Formula; Symmetry; Method; Result
gamma-SeO2; -; r²SCAN+rVV10; "n(Se 4p) per atom summed over filled states 2.1; occupied Se 4p band center relative to the valence band maximum -4.77 eV; n(O 2p) per atom summed over filled states 4.7; occupied O 2p band center relative to the valence band maximum -2.54 eV"
Sr3GdRhO6; R-3c; DFT (r2SCAN); "n(Gd 5d) per atom summed over filled states 1.3; occupied Gd 5d band center relative to the valence band maximum -3.44 eV; n(Gd 4f) per atom summed over filled states 7.1; occupied Gd 4f band center relative to the valence band maximum -3.16 eV; n(Rh 4d) per atom summed over filled states 7.3; occupied Rh 4d band center relative to the valence band maximum -2.46 eV"
Ca2Pd5Zn5; Pmmm; DFT (r2SCAN); "n(Pd 4d) per atom summed over filled states 9.6; DOS-weighted average of E − EF over occupied Pd 4d states -3.06 eV; n(Zn 3d) per atom summed over filled states 10; DOS-weighted average of E − EF over occupied Zn 3d states -7.48 eV"
Hf2NiPt9; P4/mmm; DFT (r2SCAN); "n(Hf 5d) per atom summed over filled states 2.9; DOS-weighted average of E − EF over occupied Hf 5d states -3.88 eV; n(Ni 3d) per atom summed over filled states 8.5; DOS-weighted average of E − EF over occupied Ni 3d states -2.72 eV; n(Pt 5d) per atom summed over filled states 8.9; DOS-weighted average of E − EF over occupied Pt 5d states -3.59 eV"
YMnFeO5; Pbam; r²SCAN+U; "n(O 2p) per atom summed over filled states 5.0; occupied O 2p band center relative to the valence band maximum -3.28 eV"
MnNi12Ga3; P4/mmm; DFT (r2SCAN); "n(Ga 4p) per atom summed over filled states 2.5; DOS-weighted average of E − EF over occupied Ga 4p states -4.35 eV"
AgPdRhF6; P42nm; DFT (r2SCAN); "n(Ag 4d) per atom summed over filled states 9.8; occupied Ag 4d band center relative to the valence band maximum -1.08 eV; n(Pd 4d) per atom summed over filled states 8.3; occupied Pd 4d band center relative to the valence band maximum -2.52 eV; n(Rh 4d) per atom summed over filled states 7.1; occupied Rh 4d band center relative to the valence band maximum -2.16 eV"
Ag3Te2; P4mm; r²SCAN+rVV10; "n(Ag 4d) per atom summed over filled states 9.9; DOS-weighted average of E − EF over occupied Ag 4d states -4.55 eV; n(Te 5s) per atom summed over filled states 1.9; DOS-weighted average of E − EF over occupied Te 5s states -11.32 eV; n(Te 5p) per atom summed over filled states 4.6; DOS-weighted average of E − EF over occupied Te 5p states -2.73 eV"